r²SCAN run on Sc₂BeBSe (space group #187) finished: magnetic moment per atom = 0.00 μ_B/atom
r²SCAN run on Ni₂(SeO₃)ClF (space group #19) finished: magnetic moment per atom = 0.00 μ_B/atom
r²SCAN run on CaMgMn2O4 (space group Pmmn) finished: magnetic moment per atom = 0.00 μ_B/atom
rev-vdW-DF2 run on PbBiAuS3 (space group R3m) finished: magnetic moment per atom = 0.00 μ_B/atom
r²SCAN run on ordered KNa₄.₅Li₀.₅AlAs₃ (space group #1) finished: magnetic moment per atom = 0.00 μ_B/atom
PBEsol run on Ni₃Be₄Si₂ (space group #160) finished: magnetic moment per atom = 0.00 μ_B/atom
PBEsol run on CaNi₂As₂ (space group #139) finished: magnetic moment per atom = 0.00 μ_B/atom
r2SCAN+rVV10 run on Tl₂Sn₂TeS₄ (space group #15) finished: magnetic moment per atom = 0.00 μ_B/atom
r²SCAN run on Cs₂Sc(HPO₃)₂F (space group #164) finished: magnetic moment per atom = 0.00 μ_B/atom
HSE06 run on LiCaCuSn2Te4 (space group R3m) finished: magnetic moment per atom = 0.00 μ_B/atom
r²SCAN run on SrLaAlHfO₆ (space group #146) finished: magnetic moment per atom = 0.00 μ_B/atom
r2SCAN+D4 run on GeBr₂ (germanium dibromide) (space group #166) finished: magnetic moment per atom = 0.00 μ_B/atom
r2SCAN+rVV10 run on YAlH6 (space group R-3m) finished: magnetic moment per atom = 0.00 μ_B/atom
r²SCAN run on LiCaN (space group #62) finished: magnetic moment per atom = 0.00 μ_B/atom
HSE06 run on Li₆Zn₃Ge₃O₄N₄F₄ (space group #82) finished: magnetic moment per atom = 0.00 μ_B/atom
optB86b-vdW run on BSe (space group R-3m) finished: magnetic moment per atom = 0.00 μ_B/atom
r²SCAN run on ordered K₀.₅Na₀.₅TaO₃ (space group #225) finished: magnetic moment per atom = 0.00 μ_B/atom
r2SCAN+U run on Ti₃V₂O₉ (space group #15) finished: magnetic moment per atom = 0.00 μ_B/atom
r²SCAN run on MgTiTaN3 (space group P-6m2) finished: magnetic moment per atom = 0.00 μ_B/atom
r²SCAN run on Hf₃ReRh₂ (space group #123) finished: magnetic moment per atom = 0.00 μ_B/atom
r²SCAN run on Mn₂SnS₄ (space group #65) finished: magnetic moment per atom = 0.00 μ_B/atom
r²SCAN run on AcPb₃ (space group #221) finished: magnetic moment per atom = 0.00 μ_B/atom
r2SCAN+rVV10 run on RbK2Au3P2 (space group R-3m) finished: magnetic moment per atom = 0.00 μ_B/atom
r²SCAN run on δ-strontium metasilicate finished: magnetic moment per atom = 0.00 μ_B/atom
r2SCAN+rVV10 run on LiSiBS₄ (space group #82) finished: magnetic moment per atom = 0.00 μ_B/atom
r2SCAN+U+rVV10 run on VF₄ (vanadium tetrafluoride) (space group #53) finished: magnetic moment per atom = 0.00 μ_B/atom
HSE06 run on CaO₂ (calcium peroxide) (space group #205) finished: magnetic moment per atom = 0.00 μ_B/atom
r²SCAN run on DyBO3 (space group Pnma) (remark: 4f moments left out) finished: magnetic moment per atom = 0.00 μ_B/atom
HSE06+D3 run on SbICl2 (space group P21/m) finished: magnetic moment per atom = 0.00 μ_B/atom
r2SCAN+rVV10 run on Sr₂HgAs₂ (space group #36) finished: magnetic moment per atom = 0.00 μ_B/atom
r²SCAN run on Li₄MgHf₁₅N₂₀ (space group #83) finished: magnetic moment per atom = 0.00 μ_B/atom
r2SCAN+D4 run on Li₇I₈ (space group #8) finished: magnetic moment per atom = 0.00 μ_B/atom